Simulation summary

With r2SCAN, we obtain for a (010) slab of monoclinic Rb4IrO4 (space group C2/m) (6.5 Å thin film) (remark: doubtful: two programs disagree under PBEsol) a maximum site-projected spin moment of 1.328 Bohr magnetons.
With PBEsol, we obtain for a Nb substitutional on Al (site 3 of 3) in orthorhombic Al4CO4 (aluminum tetraoxycarbide) (space group Cmc2_1) (4.17% Nb substitution) (remark: doubtful: differences from other cells or methods may come from unequal k-meshes, smearings or other settings) a maximum site-projected spin moment of 0.800 Bohr magnetons.
Calculations on monoclinic Li2Cu2TeO6 (space group C2/m) with PBEsol yield a maximum site-projected spin moment of 0.551 Bohr magnetons.
Calculations on a (100) slab of tetragonal BaLaFeO4 (space group I4mm) (9.4 Å thin film) with HISS yield a maximum site-projected spin moment of 4.166 Bohr magnetons.